Within r²SCAN, Pt2Ga3 (P-3m1) is found to have a net spin moment of 0.00 Bohr magnetons per atom. Within r²SCAN, sudburyite (PdSb) (P63/mmc) is found to have a net spin moment of 0.00 Bohr magnetons per atom. Within r²SCAN, hexagonal C6Na (P6/mmm) is found to have a net spin moment of 0.00 Bohr magnetons per atom. Within r²SCAN, Rb2Nb5O8 (P4/mmm) is found to have a net spin moment of 0.00 Bohr magnetons per atom. Within r²SCAN, LaPtAl (Pnma) is found to have a net spin moment of 0.00 Bohr magnetons per atom. Within HSE, triclinic Ba4Ge5O20Si3 (P1) is found to have a net spin moment of 0.00 Bohr magnetons per atom. Within r²SCAN+rVV10, Ac3BiS3 (Cc) is found to have a net spin moment of 0.00 Bohr magnetons per atom. Within r²SCAN+rVV10, Rb2CaHfO4 (Pbcm) is found to have a net spin moment of 0.00 Bohr magnetons per atom. orthorhombic Ba3Cu2InO5ScTe2 (Cmcm) was studied in HSE, where its net spin moment equals 0.00 Bohr magnetons per atom. Within r²SCAN, cubic CdSe (F-43m) is found to have a net spin moment of 0.00 Bohr magnetons per atom. orthorhombic Al2BaZn3 (Pnma) was studied in DFT-LDA, where its net spin moment equals 0.00 Bohr magnetons per atom. tetragonal Pt7Rh9Ta4 (P4/mmm) was studied in GGA-PBEsol, where its net spin moment equals 0.00 Bohr magnetons per atom. orthorhombic GeP3RbSiSn (Pnma) was studied in r²SCAN+rVV10, where its net spin moment equals 0.00 Bohr magnetons per atom. monoclinic CsHf6N7O2 (C2/m) was studied in r²SCAN+rVV10, where its net spin moment equals 0.00 Bohr magnetons per atom. tetragonal Se2Si (I-42d) was studied in r²SCAN, where its net spin moment equals 0.00 Bohr magnetons per atom. Within r²SCAN, orthorhombic ordered SrTe0.5Se2.5 (Cmm2) is found to have a net spin moment of 0.00 Bohr magnetons per atom. monoclinic BaHf6N8 (P2/c) was studied in r²SCAN+rVV10, where its net spin moment equals 0.00 Bohr magnetons per atom. Ac2Pd6Si (P-3m1) was studied in r²SCAN, where its net spin moment equals 0.00 Bohr magnetons per atom. triclinic Ag2CsS3SeV (P1) was studied in r²SCAN+rVV10, where its net spin moment equals 0.00 Bohr magnetons per atom. Within r²SCAN+rVV10, monoclinic Ga2GeSe4 (P21) is found to have a net spin moment of 0.00 Bohr magnetons per atom. orthorhombic Sb2Tc (Pnnm) was studied in r²SCAN, where its net spin moment equals 0.33 Bohr magnetons per atom. Within r²SCAN, ScIr3Sn2 (P6/mmm) is found to have a net spin moment of 0.00 Bohr magnetons per atom. Within r²SCAN, trigonal C4CuHf8S8 (P3m1) is found to have a net spin moment of 0.00 Bohr magnetons per atom. Within HSE06+D3, Cs2Li3CuTe3 (C2/m) is found to have a net spin moment of 0.00 Bohr magnetons per atom.